r2SCAN meta-GGA predicts that Cu2CdSiSe4 [Pmn21] has a highest lattice vibrational frequency of 426 cm-1, a highest longitudinal-optic mode frequency at the Brillouin zone centre of 423 cm-1, a ⟨ωph⟩ of 164 cm-1, a Debye temperature from the mean lattice vibrational frequency of 314 K, a largest phonon band gap of 166 cm-1 and a ZPE of 30.5 meV/atom.
r2SCAN meta-GGA predicts that Eu2Cu6P5 [I4/mmm] has a highest lattice vibrational frequency of 371 cm-1, a ⟨ωph⟩ of 174 cm-1, a Debye temperature from the mean lattice vibrational frequency of 334 K, a largest phonon band gap of 17 cm-1, a ZPE of 32.4 meV/atom and a cv at 298 K of 0.359 J/(g K).
r2SCAN meta-GGA predicts that Bi2BaO6 [P-31m] has a highest lattice vibrational frequency of 585 cm-1, a ⟨ωph⟩ of 305 cm-1, a Debye temperature from the mean lattice vibrational frequency of 584 K, a largest phonon band gap of 87 cm-1, a ZPE of 56.6 meV/atom and a cv at 298 K of 0.278 J/(g K).
r²SCAN+U gives Ni2Ra2RbF9 [R3m] a highest lattice vibrational frequency of 486 cm-1, a highest longitudinal-optic mode frequency at the Brillouin zone centre of 484 cm-1, a ⟨ωph⟩ of 214 cm-1, a Debye temperature from the mean lattice vibrational frequency of 411 K, a largest phonon band gap of 0 cm-1 and a ZPE of 39.8 meV/atom.
r²SCAN+rVV10 predicts that Ga2SeS [P-3m1] has a highest lattice vibrational frequency of 346 cm-1, a ⟨ωph⟩ of 191 cm-1, a Debye temperature from the mean lattice vibrational frequency of 366 K, a largest phonon band gap of 28 cm-1, a ZPE of 35.5 meV/atom and a cv at 298 K of 0.366 J/(g K).
r2SCAN meta-GGA predicts that KNa2AuO2 [Pnnm] has a highest lattice vibrational frequency of 637 cm-1, a highest longitudinal-optic mode frequency at the Brillouin zone centre of 637 cm-1, a ⟨ωph⟩ of 223 cm-1, a Debye temperature from the mean lattice vibrational frequency of 428 K, a largest phonon band gap of 152 cm-1 and a ZPE of 41.5 meV/atom.
r2SCAN meta-GGA gives YP3O9 [C2221] a highest lattice vibrational frequency of 1377 cm-1, a highest longitudinal-optic mode frequency at the Brillouin zone centre of 1371 cm-1, a ⟨ωph⟩ of 529 cm-1, a Debye temperature from the mean lattice vibrational frequency of 1015 K, a largest phonon band gap of 130 cm-1 and a ZPE of 98.4 meV/atom.
r²SCAN+rVV10 gives HgCd3Te4 [P-43m] a highest lattice vibrational frequency of 161 cm-1, a highest longitudinal-optic mode frequency at the Brillouin zone centre of 161 cm-1, a ⟨ωph⟩ of 97 cm-1, a Debye temperature from the mean lattice vibrational frequency of 186 K, a largest phonon band gap of 7 cm-1 and a ZPE of 18.0 meV/atom.
r2SCAN meta-GGA gives Pd3Se2 [R32] a highest lattice vibrational frequency of 219 cm-1, a ⟨ωph⟩ of 141 cm-1, a Debye temperature from the mean lattice vibrational frequency of 271 K, a largest phonon band gap of 0 cm-1, a ZPE of 26.3 meV/atom and a cv at 298 K of 0.250 J/(g K).
r2SCAN meta-GGA gives InNiLa [P-62m] a highest lattice vibrational frequency of 195 cm-1, a ⟨ωph⟩ of 103 cm-1, a Debye temperature from the mean lattice vibrational frequency of 197 K, a largest phonon band gap of 24 cm-1, a ZPE of 19.1 meV/atom and a cv at 298 K of 0.234 J/(g K).
In experiments on Ni6La6P17 (I-43m), the Debye temperature is 380 K (polycrystal, calorimetric, adiabatic calorimetry). r2SCAN meta-GGA gives Ni6La6P17 [I-43m] a highest lattice vibrational frequency of 434 cm-1, a ⟨ωph⟩ of 239 cm-1, a Debye temperature from the mean lattice vibrational frequency of 458 K, a largest phonon band gap of 19 cm-1, a ZPE of 44.4 meV/atom and a cv at 298 K of 0.371 J/(g K).
r2SCAN meta-GGA gives NbBiCa2O6 [Cmc21] a highest lattice vibrational frequency of 844 cm-1, a ⟨ωph⟩ of 316 cm-1, a Debye temperature from the mean lattice vibrational frequency of 606 K, a largest phonon band gap of 142 cm-1, a ZPE of 58.8 meV/atom and a cv at 298 K of 0.419 J/(g K).